First-principles data

compound, system, method, remark, result
monoclinic hafnium oxide, "Lu-on-Hf substitution, total magnetization (μB): 1 for q = 0, 0 for q = -1", DFT-HSE06, the same atoms are lower as another defect; from an extrapolated curve; such values missed their lab check, "reorganisation energy λ for q = 0, starting at the q = -1 equilibrium geometry 0.97 eV; S (q = 0, from the q = -1 geometry) 30"
Si (silicon), "pair made of a Te substitutional and an Au substitutional, total magnetization (μB): 1 for q = 0, 0 for q = -1", HISS, such values missed their lab check, "reorganisation energy λ for q = 0, starting at the q = -1 equilibrium geometry 0.17 eV; S (q = 0, from the q = -1 geometry) 10; effective phonon energy at charge 0, 0/-1 configuration coordinate 16 meV; reorganisation energy λ for q = -1, starting at the q = 0 equilibrium geometry 0.15 eV; S (q = -1, from the q = 0 geometry) 9.6; effective phonon energy at charge -1, 0/-1 configuration coordinate 16 meV"